DFT results

amorphous InGaZnO4 (cooled at 3 K/ps), O atom (bonded to 3 In and 1 Zn; 3.21 Å from the defect) at interstitial H (charge +1; as a hydroxyl; nearest metals In at 2.5 Å, In at 2.7 Å, In at 2.7 Å, Zn at 2.7 Å and Ga at 2.7 Å) / DFT-r2SCAN (remark: such values missed their lab check; a learned potential made the glass) / quadrupole coupling C_Q of ¹⁷O -2.30 MHz / field-gradient asymmetry η 0.65